HSE gives cubic Ca$_3$BiP in Pm-3m a calculated smallest direct gap of 0.58 eV, a calculated E$_g$^SOC of 0.12 eV, a calculated density of 3.78 g/cm³ and an energy above the convex hull of competing phases of 74 meV per atom. r²SCAN gives tetragonal Li$_2$CaSiS$_4$ in I-42m a maximum electromechanical coupling coefficient k_t² of 0.3 %, a d$_{33}$,max of 3.3 pC/N, a maximum longitudinal piezoelectric stress coefficient of 0.15 C/m2, a highest e$_{31}$,f of a substrate-clamped film of 0.53 C/m2, a piezoelectric voltage coefficient g$_{33}$ along the direction of its maximum of 31.7 mV m/N and a maximum energy harvesting figure of merit e$_{31}$,f²/ε of 2.6 GPa. r²SCAN gives GdZnGa in P63/mmc a magnetic moment of 2.47 Bohr magnetons per atom. r2SCAN+U predicts that monoclinic Li$_4$Co$_3$Ti$_3$Nb$_2$O$_{16}$ in Cm has a heat of formation of -2.61 eV per atom. Boltzmann equation in r2SCAN gives orthorhombic Cu$_2$GeO$_3$ in Cmc2$_1$ a relative coherence contribution to the lattice thermal conductivity at 300 K (BTE, r2SCAN) of 15.75 %, a ratio of maximum to minimum directional lattice thermal conductivity at 300 K from the Boltzmann transport equation with the r2SCAN functional of 1.64, a lattice thermal conductivity along the least conductive direction at 300 K (BTE, r2SCAN) of 1.68 W/(m·K), a mean relative phonon linewidth at 300 K (r2SCAN) of 4.3 % and an average κ$_L$ (r2SCAN, 300 K) of 2.1 W/(m·K). r²SCAN predicts that the (100) surface plane of tetragonal Ga$_4$SnSb$_2$Se in I-4 has a surface formation energy of 0.61 J/m2. HSE06 with spin-orbit coupling predicts that ScTe in P63/mmc has a reciprocal-space spacing of the Weyl points (WPs) closest to the Fermi level with the HSE06 hybrid functional of 0.00 Å⁻¹ and a log₁₀ of the HSE06 free-electron density n (cm⁻³) at 300 K of 20.82. HSE predicts that orthorhombic K$_2$ZnTiO$_4$ in Pca2$_1$ has a calculated band gap of 5.38 eV. r2SCAN, for the best-conducting or the mean polarisation predicts that 1T-zirconium(IV) telluride in P-3m1 (remark: above a zero of ε1 at 0.53 eV that is too damped to count) has a lowest plasmon energy for the electric field along the most conductive direction or averaged over directions of 17.30 eV. anisotropic Eliashberg theory in r2SCAN gives tetragonal Mo$_2$Si in I4/mcm an anisotropic Migdal–Eliashberg critical temperature T$_c$ (r²SCAN, SOC-corrected where applicable) of 5.2 K. r2SCANh gives tetragonal Pr$_2$Ti$_2$O$_5$S$_2$ in I4/mmm a heat of formation of -3.19 eV per atom. HSE06+D3 gives orthorhombic ScInTe$_3$ in Cmc2$_1$ a Tr(κ$_L$)/3 of the isotope-pure crystal at 300 K from the phonon Boltzmann equation with HSE06 of 2.53 W/(m·K). Boltzmann equation in the hybrid HSE06 predicts that ZrVO4 in P2/c (temperature: 300) (remark: without scattering by spins) has a mean phonon thermal conductivity at 300 K from Boltzmann transport with the HSE06 hybrid functional of 8.29 W/(m·K), a smallest principal value of the HSE06 BTE lattice thermal conductivity tensor at 300 K of 5.75 W/(m·K) and a max/min LTC anisotropy at 300 K (DFT-HSE06 + BTE) of 1.78. r2SCAN0 predicts that orthorhombic SrMg$_2$O$_3$ in Cmc2$_1$ has a magnetic moment of 0.00 Bohr magnetons per atom. r²SCAN predicts that orthorhombic K$_2$Zn$_3$S$_4$ in Ibam has a calculated density of 3.26 g/cm³, an energy above the convex hull of competing phases of -4 meV per atom and a crystal binding energy relative to isolated atoms of 3.14 eV per atom. HSE gives trigonal Mg$_3$SeS$_2$ in P-3m1 a heat of formation of -1.52 eV per atom. DD-r2SCANH with spin-orbit coupling predicts that defect chalcopyrite zinc indium telluride has a DD-r2SCANH minimum direct gap minus fundamental gap of 0.00 eV. r2SCANh, of the electrons alone, at long wavelengths predicts that trigonal Pb$_3$Mg$_3$(TeO$_6$)(PO$_4$)$_2$ in P321 has a birefringence magnitude of 0.043 and an index of refraction (n) of 1.819. HSE gives monoclinic BaSrCoN$_2$ in C2/m a calculated band gap of 1.55 eV. r2SCAN+DMFT at 600 K with no U on the anions, paramagnetic, at long wavelengths predicts that trigonal NiAs$_2$O$_6$ in P-31m has a n(ω→0) from DMFT of 2.02. r2SCAN+U+rVV10 gives trigonal TlMn$_2$Cl$_6$ in P-31m (temperature: 300) (remark: without scattering by spins) a lattice thermal conductivity along the most conductive direction at 300 K (BTE, r2SCAN+U) of 0.66 W/(m·K), a r2SCAN+U BTE mean phonon thermal conductivity at 300 K neglecting phonon-isotope scattering of 0.54 W/(m·K), a lattice thermal conductivity along the a axis at 300 K from the Boltzmann transport equation with r2SCAN+U of 0.66 W/(m·K), a r2SCAN+U phonon thermal conductivity in the b direction at 300 K from the Boltzmann transport equation of 0.66 W/(m·K) and a c-axis lattice thermal conductivity at 300 K from the Boltzmann transport equation with r2SCAN+U of 0.31 W/(m·K). r²SCAN predicts that Sr2GeSe4 in Ama2 has a lattice thermal conductivity along the a axis at 300 K from the Boltzmann transport equation with r2SCAN of 0.47 W/(m·K), a lattice thermal conductivity along the b axis at 300 K (BTE, r2SCAN) of 0.45 W/(m·K), a lattice thermal conductivity along [001] at 300 K obtained by solving the BTE with r2SCAN force constants of 0.51 W/(m·K), a phonon MFP at 50% of cumulative κ$_L$ at 300 K from the Boltzmann transport equation with r2SCAN of 3.1 nm, an average lattice thermal conductivity κ$_L$ at 300 K without isotope scattering (Boltzmann transport equation, r2SCAN) of 0.49 W/(m·K) and a four-phonon scattering fraction for heat-carrying modes at 300 K from the Boltzmann transport equation with r2SCAN of 19.8 %. HSE gives tetragonal Al$_4$GeSb$_2$Te in I-42m a calculated band gap of 1.58 eV. r²SCAN predicts that HfZrO in Pmn21 has an α²F-weighted log-average phonon energy from r2SCAN of 21.6 meV, a λ$_{ep}$⟨(ħω)²⟩ with the r²SCAN functional of 197 meV² and a J$_d$ (clean limit) of 0.00 MA/cm². revTPSS gives Sc2MnCo3 in R-3m a largest atom-resolved magnetic moment of 2.13 μB, a saturation magnetic polarisation J$_s$ of 0.51 T, an unsigned degree of spin polarisation at E$_F$ of 6 % and a lowest energy among non-FM spin configurations, referenced to FM of 12 meV per magnetic atom. r2SCAN+U gives trigonal NaNiIO$_6$ in P312 an atomic volume of 12.2 Å^3/atom. anisotropic Eliashberg theory in r2SCAN gives orthorhombic dinickel silicide in Pnma an anisotropic Migdal–Eliashberg critical temperature T$_c$ (r²SCAN, SOC-corrected where applicable) of 0.0 K. Boltzmann equation in the hybrid HSE06, with Mg's mass set to 70 predicts that tetragonal SrMg$_2$Ga$_2$N$_4$ in P4/m (temperature: 300, mass of: Mg, mass: 70.0) has an average lattice thermal conductivity at 300 K from the Boltzmann transport equation (HSE06, mass of one element changed) of 6.91 W/(m·K), a largest principal value of the HSE06 BTE lattice thermal conductivity tensor at 300 K after mass substitution on one element of 10.73 W/(m·K), a phonon thermal conductivity κ$_{ph}$ in the lowest-κ direction at 300 K, from the Boltzmann equation with the HSE06 hybrid functional and a modified mass for one element of 5.00 W/(m·K), a phonon thermal conductivity anisotropy (highest/lowest direction) at 300 K from the Boltzmann equation in HSE06, with mass substitution on one element of 2.15, a HSE06-BTE mean phonon thermal conductivity κ$_{ph}$ at 300 K with no isotope disorder and the mass of one element substituted of 7.14 W/(m·K) and a mean frequency-normalised phonon broadening at 300 K from HSE06 Boltzmann transport with one element's atomic mass artificially changed of 1.33 %. phonons alone in r2SCAN, at 300 K predicts that perovskite CaNbO$_3$ has a conduction-electron mean free path at 300 K calculated with r2SCAN plus any correction for spin-orbit interaction of 6.4 nm and an electron-phonon resistivity ρ$_e$-ph at T = 300 K of 23.85 uOhm cm. r2SCANh gives BaGa2SiS6 in P1 a low-frequency dielectric constant of 11.9. a fit to the RPA's screening (on r2SCAN's bands) predicts that monoclinic Ba$_2$SrWO$_6$ in C2/m has a reciprocal screening length of 1.38 Å⁻¹. Meep, on r2SCAN+rVV10 gives rhombohedral La$_5$Te$_4$Br in R-3m an extinction ratio of the wire-grid polariser at a wavelength of 365 nm of 5.1 dB and an optical transmission through the wire-grid polarizer (WGP) at 365 nm of 83 %.